Simulation summary

- Si on an Al site at the Σ7 (321)[-111] symmetric tilt grain boundary of CsCl-structured RuAl, one impurity atom per 1.00 nm²: PBEsol (remark: not checked against measurements) change in ideal work of separation per segregant atom, Rice-Wang thermodynamic model, segregant at its most favourable site on either fracture surface (negative if embrittling) 0.25 eV
- Mn solute at the fcc Rh Σ5 (001) twist grain boundary, one impurity atom per 0.72 nm²: RPBE (remark: only its sign in r2SCAN was checked against measurements) change in ideal work of separation per segregant atom, Rice-Wang thermodynamic model, segregant at its most favourable site on either fracture surface (negative if embrittling) -0.02 eV
- P at the Cu/TaN coincidence phase boundary, (111) plane of Cu against the N-terminated (0001) plane of WC-type TaN, one solute atom per 0.66 nm², with TaN strained -0.6% and -0.6% to fit a 4:3 surface-cell match at 30° rotation: PBEsol (remark: the same calculation in r2SCAN missed its lab check; an idealized interface, with no sites tried inside the TaN; the fracture surfaces are metastable) Rice-Wang strengthening energy per solute atom (positive = strengthening, negative = embrittling), solute remaining on the TaN surface -0.92 eV
- Ru at the Σ11 (113)[1-10] symmetric tilt grain boundary of fcc Cu, one impurity atom per 0.85 nm²: r2SCAN (remark: only its sign was checked against measurements) change in ideal work of separation per segregant atom, Rice-Wang thermodynamic model, segregant at its most favourable site on either fracture surface (negative if embrittling) 0.03 eV, W_sep(segregated) − W_sep(clean), solute at the lowest-energy site on either fracture surface 0.01 J m⁻²
- Ni replacing Si at the Σ11 (113)[1-10] STGB in fluorite-structure CoSi2, one impurity atom per 0.94 nm²: RPBE (remark: not checked against measurements; the fracture surfaces are metastable) change in ideal work of separation per segregant atom, Rice-Wang thermodynamic model, segregant remaining at its as-fractured site (negative if embrittling) 0.79 eV
- Cl at the Σ13 (431)[-111] STGB in bcc Mo, one impurity atom per 1.01 nm²: RPBE (remark: only its sign in r2SCAN was checked against measurements) change in ideal work of separation per segregant atom, Rice-Wang thermodynamic model, segregant at its most favourable site on either fracture surface (negative if embrittling) -4.96 eV
- fluorine segregated at the Mo(110)∥N-terminated wz-AlN(000-1) coincidence interface, one solute atom per 0.84 nm², with AlN strained 1.4% and -0.6% to fit a 6:5 surface-cell match at 19.5° rotation: RPBE (remark: the same calculation in r2SCAN missed its lab check; an idealized interface, with no sites tried inside the AlN; a lower, rearranged form isn't counted; a lower, rearranged form on a fracture surface isn't counted) Rice-Wang change in work of separation per solute atom, solute on the Mo fracture surface (negative if embrittling) -1.95 eV
- W at the Ru(0001)/TiN(111) coincidence interface with N-terminated TiN, one solute atom per 1.01 nm², with TiN strained 0.3% and 0.3% to fit a 16:13 surface-cell match at 13.9° rotation: r2SCAN (remark: this method missed its lab check; an idealized interface, with no sites tried inside the TiN) Rice-Wang strengthening energy per solute atom (positive = strengthening, negative = embrittling), solute remaining on the TiN surface 0.65 eV, ΔW_sep (solute on the TiN fracture surface) 0.10 J m⁻²
- Co at the (10-13)[1-210] symmetric tilt grain boundary of hcp Ru, one impurity atom per 0.67 nm²: RPBE (remark: only its sign in r2SCAN was checked against measurements) change in ideal work of separation per segregant atom, Rice-Wang thermodynamic model, segregant at its most favourable site on either fracture surface (negative if embrittling) -0.25 eV
- interstitial C at the coincidence interface of C54 TiSi2(001) with Ru(0001), one solute atom every 0.79 nm², ruthenium strained 2% and 1.4% to fit a 1:3 ratio of surface cells at 29.9° rotation, in the setting with a shortest and c longest: PBEsol (remark: the same calculation in r2SCAN missed its lab check; an idealized interface, with no sites tried inside the Ru; the conductor would break within itself first) Rice-Wang change in work of separation per solute atom, solute on the Ru fracture surface (negative if embrittling) -1.32 eV
- Si solute at the fcc Ir Σ5 (001) twist grain boundary, one impurity atom per 0.74 nm²: PBEsol (remark: only its sign in r2SCAN was checked against measurements) change in ideal work of separation per segregant atom, Rice-Wang thermodynamic model, segregant at its most favourable site on either fracture surface (negative if embrittling) -1.13 eV
- Cl at the coincidence interface of Cu(111) with cubic (3C) SiC(111) terminated by Si, one solute atom per 0.72 nm², with SiC strained -1.4% and -1.4% to fit a 13:9 surface-cell match at 13.9° rotation: r2SCAN (remark: this method missed its lab check; an idealized interface, with no sites tried inside the SiC; the conductor would break within itself first; includes a transfer of charge that parted faces wouldn't have) Rice-Wang strengthening energy per solute atom (positive = strengthening, negative = embrittling), solute remaining on the SiC surface -3.52 eV, ΔW_sep (solute on the SiC fracture surface) -0.78 J m⁻²
- Sn at the coincidence interface of Cu(111) with β-Si3N4(0001), one solute atom per 0.50 nm², matched at 9:1 surface cells, rotated by 0°, Si3N4 strained by -0.3% and -0.3%: r2SCAN (remark: this method missed its lab check; an idealized interface, with no sites tried inside the Si3N4; the conductor would break within itself first; the fracture surfaces are metastable; includes a transfer of charge that parted faces wouldn't have) Rice-Wang strengthening energy per solute atom (positive = strengthening, negative = embrittling), solute remaining on the Si3N4 surface -0.71 eV, ΔW_sep (solute on the Si3N4 fracture surface) -0.23 J m⁻²
- magnesium at the coincidence-lattice interface between the (111) face of Cu and the (0001) face of Ti, one solute per 0.66 nm² of interface, lattice-matched at 4:3 surface cells with a 30° twist, mismatch strain of -0.6% and -0.6% taken up by Ti: PBEsol (remark: the same calculation in r2SCAN missed its lab check; an idealized interface, with no sites tried inside the Ti; the conductor would break within itself first) Rice-Wang change in work of separation per solute atom, solute on the Cu fracture surface (negative if embrittling) -0.61 eV
- W substituting for Ni at the Σ3 (111)[1-10] symmetric tilt grain boundary in NiAl with the CsCl structure, one impurity atom per 0.57 nm²: PBEsol (remark: not checked against measurements) change in ideal work of separation per segregant atom, Rice-Wang thermodynamic model, segregant at its most favourable site on either fracture surface (negative if embrittling) -0.20 eV
- S at the coincidence interface of Ir(111) with N-terminated TiN(111), one solute atom per 1.02 nm², matched at 16:13 surface cells, rotated by 13.9°, TiN strained by 0.8% and 0.8%: PBEsol (remark: the same calculation in r2SCAN missed its lab check; an idealized interface, with no sites tried inside the TiN) Rice-Wang change in work of separation per solute atom, solute on the Ir fracture surface (negative if embrittling) -2.52 eV
- S-for-Al substitution at the coincidence-type interphase boundary between (110)-oriented RuAl and (0001)-oriented Ti, one solute per 1.26 nm² of interface, lattice-matched at 10:18 surface cells with a 5.3° twist, mismatch strain of -2.2% and -4.2% taken up by Ti: r2SCAN (remark: this method missed its lab check; an idealized interface, with no sites tried inside the Ti; the conductor would break within itself first) Rice-Wang strengthening energy per solute atom (positive = strengthening, negative = embrittling), solute remaining on the RuAl surface -0.95 eV, ΔW_sep (solute on the RuAl fracture surface) -0.12 J m⁻²
- Cl on the Al site at the (101)[010] symmetric tilt grain boundary in θ-CuAl2, one impurity atom per 0.92 nm²: RPBE (remark: not checked against measurements; a lower structure of the clean boundary exists) change in ideal work of separation per segregant atom, Rice-Wang thermodynamic model, segregant remaining at its as-fractured site (negative if embrittling) -1.31 eV
- ruthenium segregated at the Cu(111)∥N-terminated wz-AlN(000-1) coincidence interface, one solute atom per 0.72 nm², with AlN strained -2.2% and -2.2% to fit a 13:9 surface-cell match at 13.9° rotation: r2SCAN (remark: this method missed its lab check; an idealized interface, with no sites tried inside the AlN; the fracture surfaces are metastable; a lower, rearranged form isn't counted; the conductor would break within itself first; includes a transfer of charge that parted faces wouldn't have) Rice-Wang strengthening energy per solute atom (positive = strengthening, negative = embrittling), solute remaining on the AlN surface -0.63 eV, ΔW_sep (solute on the AlN fracture surface) -0.14 J m⁻²
- N at the coincidence interface of Ru(0001) with Ti(0001), one solute atom per 1.01 nm², matched at 16:13 surface cells, rotated by 13.9°, Ti strained by 2.2% and 2.2%: PBEsol (remark: the same calculation in r2SCAN missed its lab check; an idealized interface, with no sites tried inside the Ti; the conductor would break within itself first) Rice-Wang change in work of separation per solute atom, solute on the Ti fracture surface (negative if embrittling) -1.22 eV
- Mn substituting for W at the coincidence interface of tetragonal WSi2(110) with Ti-terminated TiN(111), one solute atom per 0.71 nm², matched at 4:9 surface cells, rotated by 0.2°, TiN strained by 1.2% and 0.4%: PBEsol (remark: the same calculation in r2SCAN missed its lab check; an idealized interface, with no sites tried inside the TiN; the conductor would break within itself first) Rice-Wang strengthening energy per solute atom (positive = strengthening, negative = embrittling), solute remaining on the WSi2 surface -0.38 eV
- S occupying Ru sites at the coincidence-lattice interface of RuAl(110) against Ta-terminated TaN(0001) (WC structure), one solute atom per 1.51 nm², with TaN strained 1.6% and -0.5% to fit a 6:10 surface-cell match at 24.7° rotation: PBEsol (remark: the same calculation in r2SCAN missed its lab check; an idealized interface, with no sites tried inside the TaN; the conductor would break within itself first) Rice-Wang strengthening energy per solute atom (positive = strengthening, negative = embrittling), solute remaining on the TaN surface -3.28 eV
- bcc W Σ3 (112)[1-10] symmetric tilt grain boundary containing Re solute, one impurity atom per 0.74 nm²: r2SCAN (remark: only its sign was checked against measurements) change in ideal work of separation per segregant atom, Rice-Wang thermodynamic model, segregant at its most favourable site on either fracture surface (negative if embrittling) -0.16 eV, W_sep(segregated) − W_sep(clean), solute at the lowest-energy site on either fracture surface -0.03 J m⁻²
- C at the Ir(111)/α-quartz SiO2(0001) coincidence interface with O-terminated SiO2, one solute atom per 0.83 nm², with SiO2 strained -0.4% and -0.4% to fit a 13:4 surface-cell match at 13.9° rotation: r2SCAN (remark: this method missed its lab check; an idealized interface, with no sites tried inside the SiO2; the partner has distorted; a lower, rearranged form isn't counted; the fracture surfaces are metastable; the bare oxygen-rich face may have a lower form) Rice-Wang change in work of separation per solute atom, solute on the Ir fracture surface (negative if embrittling) -0.10 eV, change in work of separation per unit area (solute on the Ir fracture surface) -0.02 J m⁻²
- (103)[010] symmetric tilt GB of C11b WSi2 with an interstitial N solute, one impurity atom per 1.00 nm²: RPBE (remark: not checked against measurements) change in ideal work of separation per segregant atom, Rice-Wang thermodynamic model, segregant remaining at its as-fractured site (negative if embrittling) -2.83 eV
- P_Si at the (101) twin boundary of MnP-type NiSi, one impurity atom per 1.01 nm²: r2SCAN (remark: not checked against measurements; the fracture surfaces are metastable) change in ideal work of separation per segregant atom, Rice-Wang thermodynamic model, segregant at its most favourable site on either fracture surface (negative if embrittling) -0.91 eV, W_sep(segregated) − W_sep(clean), solute at the lowest-energy site on either fracture surface -0.14 J m⁻², E_seg^FS (substitutional in bulk NiSi → lowest-energy site on either fracture surface, negative = bound) -1.11 eV
- Cl at the coincidence interface of Mo(110) with Ta-terminated WC-type TaN(0001), one solute atom per 1.05 nm², matched at 15:14 surface cells, rotated by 0.4°, TaN strained by 1.4% and -0.7%: r2SCAN (remark: this method missed its lab check; an idealized interface, with no sites tried inside the TaN; the host has moments that may be an artifact) Rice-Wang change in work of separation per solute atom, solute on the Mo fracture surface (negative if embrittling) -5.64 eV, change in work of separation per unit area (solute on the Mo fracture surface) -0.86 J m⁻²
- S substituting for Ni at the coincidence interface of NiAl(110) with bcc Ta(110), one solute per 0.70 nm² of interface, lattice-matched at 2:3 surface cells with a 0° twist, mismatch strain of 0.1% and 0.1% taken up by Ta: r2SCAN (remark: this method missed its lab check; an idealized interface, with no sites tried inside the Ta; the conductor would break within itself first) Rice-Wang strengthening energy per solute atom (positive = strengthening, negative = embrittling), solute remaining on the NiAl surface -1.05 eV, ΔW_sep (solute on the NiAl fracture surface) -0.24 J m⁻²
- P on the Mo site at the (112)[1-10] symmetric tilt grain boundary in C11b MoSi2, one impurity atom per 0.82 nm²: RPBE (remark: not checked against measurements) change in ideal work of separation per segregant atom, Rice-Wang thermodynamic model, segregant at its most favourable site on either fracture surface (negative if embrittling) -1.94 eV
- O segregated to the coincidence interface between Mo(110) and TiN(001), one solute atom per 0.84 nm², with TiN strained -1.9% and -4.1% to fit a 12:10 surface-cell match at 26.2° rotation: RPBE (remark: the same calculation in r2SCAN missed its lab check; an idealized interface, with no sites tried inside the TiN; the fracture surfaces are metastable) Rice-Wang change in work of separation per solute atom, solute on the Mo fracture surface (negative if embrittling) -1.89 eV
- Si substituting for Ru at the coincidence interface of RuAl(110) with Ti-terminated TiN(111), one solute atom per 1.64 nm², matched at 13:21 surface cells, rotated by 11.3°, TiN strained by 1.7% and -1.2%: RPBE (remark: the same calculation in r2SCAN missed its lab check; an idealized interface, with no sites tried inside the TiN; the conductor would break within itself first) Rice-Wang strengthening energy per solute atom (positive = strengthening, negative = embrittling), solute remaining on the RuAl surface -0.95 eV